| Crystal | Symmetry | Case | Functional | Result |
|---|---|---|---|---|
| Ti5In6 | C2/m, monoclinic | vanadium at the titanium position (site 2 of 3), 1-in-15 replacement | PBEsol | a-axis lattice constant 8.470 Å; lattice parameter b 13.13 Å; unit-cell edge length c 4.502 Å; mean distance between the dopant and its 10 nearest neighbours 2.857 Å; change in average atomic volume -0.335 % |
| CrWN2 | Cm, monoclinic | - | PBEsol | a-axis lattice constant 4.909 Å; lattice parameter b 2.875 Å; unit-cell edge length c 5.509 Å |